α-quartz GeO2 in P3121, Hf on Ge's site, charge +1, spin 1/2, about C1 symmetry, nucleus: Ge with 4 O at 1.73 to 1.76 Å, 3.59 Å from the atom with the most spin / r2SCAN on HSE06 geometries / nuclear quadrupole coupling constant CQ of ⁷³Ge: -16.3 MHz / site spin magnetisation (Voronoi-cell integration): -0.001 electrons